According to DFT-PBEsol, PdRh in R3̄m, No. 166 (biaxially strained by +2.25% in the (0001) plane) has an average volume per atom of 14.5 Å^3/atom.
According to DFT-PBEsol, Ti₄ZrN₅ in C2/m, No. 12 has an average volume per atom of 9.8 Å^3/atom.